DFT results

We ran revPBE on WTi3C4 (space group R-3m) and found that its N(E) within ~0.2 eV of EF is 0.264 states/eV per atom.
When cubic InP (space group F-43m) is calculated with HSE06, the calculated VBM–CBM gap is 1.03 eV. When it is measured, the band gap is 1.35 eV (sphalerite, at Γ).
When CoNi₃Ge₂Si₂ (space group Pm) (shear strain of +6.75% between the [001] and [010] directions) is calculated with PBEsol, the mean NN distance is 2.278 Å, the shortest Co–X distance (X in the first shell) is 2.244 Å and the longest center-to-vertex distance in the Co coordination polyhedron is 2.853 Å.
We ran PBEsol on KLaFeBiO₆ (space group F-43m) and found that its E_f is -1.73 eV per atom.
When SnGeSi2Te8 (space group P3) is calculated with revTPSS, the N(E) within ~0.4 eV of EF is 0.621 states/eV per atom.
We ran PBEsol on SnSiC₂ (space group P3m1) (P3m1 ordering, 38% unlike pairs) and found that its volume is 13.0 A^3/atom.
When zinc-blende InSb (space group F-43m) is calculated with r2SCAN, the bulk elastic modulus is 42 GPa. Experiment gives InSb (F-43m) a bulk modulus of 46.9 GPa.
We ran r2SCAN on CrB-type CuZr (+3% (100) biaxial strain) and found that its longest center-to-vertex distance in the Cu coordination polyhedron is 3.132 Å and its relative change in the (100) interplanar spacing is -3.228 %.
When Nb2C (space group P-3m1) (+1.6% biaxial strain in the (0001) plane) is calculated with r2SCAN, the N(E) within ~0.2 eV of EF is 0.367 states/eV per atom.
When lead titanium tin oxide (Pb₂TiSnO₆) (space group Pmm2) is calculated with r2SCAN, the hole conductivity effective mass (directional harmonic mean) is 0.595 m₀.
We ran revPBE on alpha-quartz SiO2 (space group P3221) (-3% biaxial strain in the (0001) plane) and found that its elastic strain energy is 5.669 meV/atom and its average in-plane stress (tensile positive) is -2.418 GPa.
When a 2D sheet of indium gallium sulfide (InGaS₂) is calculated with PBEsol, the lattice constant a is 3.701 Å, the mean NN distance is 2.433 Å, the z_max − z_min of the atomic positions is 4.925 Å, the shortest Ga–X distance (X in the first shell) is 2.382 Å and the longest center-to-vertex distance in the Ga coordination polyhedron is 2.606 Å.